First-principles data

PBE0-D3(BJ)//ωB97X-D3(BJ) run on homogeneous gas-phase protolytic reaction between WH(CH3)5 and H2 producing WH2(CH3)4 and CH4 (remark: the same calculation in ωB97M-V missed its lab check on activation energies) finished: activation enthalpy at 298 K (from separated reactants, singlet path) = 21.6 kJ/mol
PW6B95-D3(BJ)//ωB97X-D3(BJ) run on exchange reaction SnH3Cl(g) + BH3(g) → SnH4(g) + BH2Cl(g) (remark: not checked against measurements) finished: activation enthalpy at 298 K (from separated reactants, singlet path) = -7.1 kJ/mol
r²SCAN-D4//ωB97X-D3(BJ) run on homogeneous gas-phase protolytic reaction between BCl2OH and H2O producing BCl(OH)2 and HCl (remark: the same calculation in ωB97M-V missed its lab check on activation energies) finished: activation enthalpy at 298 K (from separated reactants, singlet path) = 28.6 kJ/mol
PW6B95-D3(BJ)//ωB97X-D3(BJ) run on homogeneous gas-phase protolytic reaction between SiHCl3 and HBr producing SiHBrCl2 and HCl (remark: the same calculation in ωB97M-V missed its lab check on activation energies) finished: activation enthalpy at 298 K (from separated reactants, singlet path) = 147.5 kJ/mol
ωB97M-V//ωB97X-D3(BJ) run on the gas-phase abstraction Ga(C2H5)3 + O → Ga(CH3CH)(C2H5)2 + OH (remark: this method missed its lab check on activation energies; the saddle lies below the separated products) finished: activation enthalpy at 298 K (from separated reactants, triplet path) = -93.6 kJ/mol
PBE0-D3(BJ)//ωB97X-D3(BJ) run on homogeneous gas-phase protolytic reaction between MoCl3I2 and HI producing MoCl2I3 and HCl (remark: the same calculation in ωB97M-V missed its lab check on activation energies) finished: activation enthalpy at 298 K (from separated reactants, doublet path) = 9.6 kJ/mol
r²SCAN-D4//ωB97X-D3(BJ) run on homogeneous gas-phase protolytic reaction between Sn(NH2)Cl3 and NH3 producing Sn(NH2)2Cl2 and HCl (remark: the same calculation in ωB97M-V missed its lab check on activation energies; the saddle lies below the separated products) finished: activation enthalpy at 298 K (from separated reactants, singlet path) = 27.9 kJ/mol
ωB97M-V//ωB97X-D3(BJ) run on protolytic cleavage of a ligand from VCl4 by (CH3)2NNH2 yielding V(CH3N(CH3)NH)Cl3 and HCl in the gas phase (remark: this method missed its lab check on activation energies) finished: activation enthalpy at 298 K (from separated reactants, doublet path) = -22.3 kJ/mol
ωB97M-V//ωB97X-D3(BJ) run on the gas-phase ligand exchange Ru(CH3)Cp(CO)2 + AlCl3 → RuCpCl(CO)2 + Al(CH3)Cl2 (remark: not checked against measurements; the saddle lies below the separated products) finished: activation enthalpy at 298 K (from separated reactants, singlet path) = 24.7 kJ/mol
PBE0-D3(BJ)//ωB97X-D3(BJ) run on homogeneous gas-phase protolytic reaction between MoF6 and HBr producing MoBrF5 and HF (remark: the same calculation in ωB97M-V missed its lab check on activation energies; part of the path wasn't followed, so the barrier may be higher) finished: activation enthalpy at 298 K (from separated reactants, singlet path) = 84.9 kJ/mol
PBE0-D3(BJ)//ωB97X-D3(BJ) run on the gas-phase protolysis MoOCl3 + HCOOH → MoO(HCOO)Cl2 + HCl (remark: the same calculation in ωB97M-V missed its lab check on activation energies) finished: activation enthalpy at 298 K (from separated reactants, doublet path) = -8.3 kJ/mol
r²SCAN-D4//ωB97X-D3(BJ) run on gas-phase oxidative addition IrCp + NH3 → IrH(NH2)Cp (remark: the same calculation in ωB97M-V missed its lab check on activation energies; strong spin-orbit coupling is left out) finished: activation enthalpy at 298 K (from separated reactants, triplet path) = -96.1 kJ/mol
r²SCAN-D4//ωB97X-D3(BJ) run on homogeneous gas-phase protolytic reaction between Al(C2H5)3 and PH3 producing Al(C2H5)2(PH2) and C2H6 (remark: the same calculation in ωB97M-V missed its lab check on activation energies) finished: activation enthalpy at 298 K (from separated reactants, singlet path) = 44.7 kJ/mol
PBE0-D3(BJ)//ωB97X-D3(BJ) run on protolytic cleavage of a ligand from Co(CH2CHCH2)(CO)3 by (CH3)2NNH2 yielding Co(CH3N(CH3)NH)(CO)3 and CH3CHCH2 in the gas phase (remark: the same calculation in ωB97M-V missed its lab check on activation energies) finished: activation enthalpy at 298 K (from separated reactants, singlet path) = 80.4 kJ/mol
PBE0-D3(BJ)//ωB97X-D3(BJ) run on BCl2 + GeH3Cl abstraction channel of the gas-phase BCl3 + GeH3 reaction (remark: the same calculation in ωB97M-V missed its lab check on activation energies; the saddle lies below the separated products) finished: activation enthalpy at 298 K (from separated reactants, doublet path) = 76.4 kJ/mol
CCSD(T)//ωB97X-D3(BJ) run on exchange reaction ZrHCl3(g) + SiH4(g) → ZrH2Cl2(g) + SiH3Cl(g) (remark: not checked against measurements; the saddle lies below the separated products; its basis overbinds saddles with such heavy atoms, so the barrier is probably too low) finished: activation enthalpy at 298 K (from separated reactants, singlet path) = 98.1 kJ/mol
r²SCAN-D4//ωB97X-D3(BJ) run on reaction SiH3N(CH3)2 + CH3CH2OH → SiH2(N(CH3)2)(OCH2CH3) + H2 in the gas phase (remark: the same calculation in ωB97M-V missed its lab check on activation energies) finished: activation enthalpy at 298 K (from separated reactants, singlet path) = 92.7 kJ/mol
r²SCAN-D4//ωB97X-D3(BJ) run on protolytic cleavage of a ligand from Ti(CH3)Cl3 by (CH3)3CNH2 yielding Ti((CH3)3CNH)Cl3 and CH4 in the gas phase (remark: the same calculation in ωB97M-V missed its lab check on activation energies) finished: activation enthalpy at 298 K (from separated reactants, singlet path) = 47.7 kJ/mol
ωB97M-V//ωB97X-D3(BJ) run on gas-phase ligand exchange MoO2(acac)2 + Al(CH3)3 → MoO2(acac)(CH3) + Al(acac)(CH3)2, acac: acetylacetonate (remark: not checked against measurements) finished: activation enthalpy at 298 K (from separated reactants, singlet path) = -18.8 kJ/mol
CCSD(T)//ωB97X-D3(BJ) run on exchange reaction SiH2I2(g) + Al(CH3)2Cl(g) → SiHClI2(g) + AlH(CH3)2(g) (remark: not checked against measurements; the saddle lies below the separated products; its basis overbinds saddles with such heavy atoms, so the barrier is probably too low) finished: activation enthalpy at 298 K (from separated reactants, singlet path) = 78.0 kJ/mol
r²SCAN-D4//ωB97X-D3(BJ) run on homogeneous gas-phase protolytic reaction between GeCl4 and (CH3)3CNH2 producing GeCl3NHC(CH3)3 and HCl (remark: the same calculation in ωB97M-V missed its lab check on activation energies) finished: activation enthalpy at 298 K (from separated reactants, singlet path) = 35.0 kJ/mol
r²SCAN-D4//ωB97X-D3(BJ) run on homogeneous gas-phase protolytic reaction between RuO(OH)2F2 and H2O producing RuO(OH)3F and HF (remark: the same calculation in ωB97M-V missed its lab check on activation energies) finished: activation enthalpy at 298 K (from separated reactants, singlet path) = 1.7 kJ/mol
r²SCAN-D4//ωB97X-D3(BJ) run on the gas-phase abstraction Ni(Me-amd)2 + CH3 → Ni(CH3NC(CH3)NCH2)(Me-amd) + CH4, Me-amd: N,N'-dimethylacetamidinate (remark: the same calculation in ωB97M-V missed its lab check on activation energies) finished: activation enthalpy at 298 K (from separated reactants, doublet path) = 11.0 kJ/mol
PW6B95-D3(BJ)//ωB97X-D3(BJ) run on homogeneous gas-phase protolytic reaction between Al(CH3)2Cl and CH3CH2OH producing Al(CH3CH2O)(CH3)Cl and CH4 (remark: the same calculation in ωB97M-V missed its lab check on activation energies) finished: activation enthalpy at 298 K (from separated reactants, singlet path) = -25.1 kJ/mol